{"compound": "MgGa₃", "space_group": "Pm-3m", "method": "PBEsol", "c44 [GPa]": 15.13, "Poisson's ratio (Hill)": 0.387, "longitudinal sound velocity vl (polycrystalline) [km/s]": 3.770, "transverse elastic wave velocity in the polycrystal [km/s]": 1.618, "ΘD (elastic) [K]": 209.2}
{"compound": "Zr₂MoRh", "space_group": "Fm-3m", "method": "PBEsol", "c44 [GPa]": 56.67, "direction-averaged ωp [eV]": 5.069, "mean ρ0 × λ over crystal directions [10⁻¹⁶ Ω m²]": 9.785, "Poisson's ratio (Hill)": 0.316, "longitudinal sound velocity vl (polycrystalline) [km/s]": 5.484, "transverse elastic wave velocity in the polycrystal [km/s]": 2.843}